DFT results

Crystal, Symmetry, Method, Theoretical density [g/cm^3], E_hull (compound itself excluded from the hull) [meV atom⁻¹], Cohesive energy per atom [eV atom⁻¹]
tetragonal PbHf24Si7O64, "P-42m, no. 111", r2SCAN meta-GGA, 9.27, 68, 7.37